We ran PBEsol on the band of the antisymmetric Zn-O stretch of O bonded to Al and two Zn (one mode per cell) at the reacting site after the step O-AlCl2* + H2O → O-AlCl(OH)* + HCl (earlier: AlCl3 monomer binds at O-H and loses Cl as HCl) on amorphous InGaZnO4 with 6.9 OH per nm² (1.2 nm² cell) (remark: one small patch, and a learned potential made the glass; the product may have lower forms) and found that its average length of the bonds undergoing the stretching vibration is 1.934 angstrom. When gaseous Ti(vinyl)(NMe2)3 (name: tris(dimethylamido)(vinyl)titanium) is calculated with binary-encounter-Bethe (BEB) theory on G0W0 levels//ωB97X-D3(BJ) (remark: not checked against measurements), the Maxwellian electron-impact ionization rate coefficient at T_e = 2 eV is 1.5e-15 m³/s, the Maxwellian electron-impact ionization rate coefficient at T_e = 3 eV is 1e-14 m³/s, the Maxwellian electron-impact ionization rate coefficient at T_e = 5 eV is 5.6e-14 m³/s and the Maxwellian electron-impact ionization rate coefficient at T_e = 10 eV is 2.7e-13 m³/s. When the abstraction reaction SiCl4 + GeH3 → SiCl3 + GeH3Cl in the gas phase is calculated with r2SCAN-D4//ωB97X-D3(BJ), the reaction enthalpy ΔH_r (298 K) is 42.2 kJ mol⁻¹. When V_O-mediated F_O diffusion in MgO (path: the lowest for long-range travel, charge +3) is calculated with r²SCAN (remark: the pair may not be bound; not checked against measurements), the E_mig is 1.62 eV, the pressure derivative of the migration barrier, dE_m/dP is 5.9 Å³, the lowest slope of migration energy vs. tensile biaxial strain in the (001) plane among hop orientations is -90 meV/%, the rate of change of the diffusion barrier with equibiaxial tensile strain in the (001) plane, highest value over orientations is -76 meV/%, the lowest (signed) strain coefficient of the migration energy among orientations, under uniaxial tension along [110] is -116 meV/% and the largest (most positive) strain coefficient of the migration energy among orientations, under uniaxial tension along [110] is 45 meV/%. We ran HSE06 on r2SCAN geometries on an O atom (bonded to 2 Ga and 1 Zn; to 2 Ga and 2 Zn without the defect; 3.29 Å from the defect) at an O vacancy (charge 0; the missing O was bonded to 1 In and 3 Zn; nearest metals Zn at 1.5 Å, In at 1.9 Å, Zn at 2.3 Å, Zn at 2.5 Å and Zn at 3.7 Å) in amorphous oxide with a metal composition of In:Ga:Zn = 2:1:2 (remark: such values missed their lab check; a learned potential made the glass) and found that its ¹⁷O quadrupole coupling C_Q (eQV_zz/h) is 4.50 MHz. We ran r2SCAN+rVV10//rev-vdW-DF2 on dissociation of adsorbed NiCl2 into NiCl* and Cl* on Ni-terminated δ-Ni2Si(100) (lattice parameters b < a < c) bearing 5.7 I atoms per nm² (lateral cell area: 1.05 nm²) (remark: the same calculation in rev-vdW-DF2 missed its lab check on clean surfaces' barriers; it may split as it lands; the barrier may be too low, as DFT didn't follow the whole path) and found that its forward activation barrier from the adsorbed reactant is 0.99 eV. When the Ta-P pair (Ta on Cu's site and P on Cu's site) in Cu (Fm-3m) (108-site supercell, pair separation 3.59 Å, lattice-site separation 3.57 Å, 4 common host neighbors) is calculated with RPBE on rescaled r2SCAN geometries (remark: the same calculation in r2SCAN missed its lab check on indium's pairs in Cu and Ag), the binding energy E_b (positive values indicate an attractive interaction) is -0.090 eV. When a C atom (bonded to 3 H and N) of gaseous methylamine (MeNH2) (isolated gas-phase molecule) is calculated with all-electron r2SCAN ΔSCF on r2SCAN+rVV10 geometries, the C 1s chemical shift referenced to the carbon atom bonded to 4 H in the free CH4 molecule is 0.75 eV.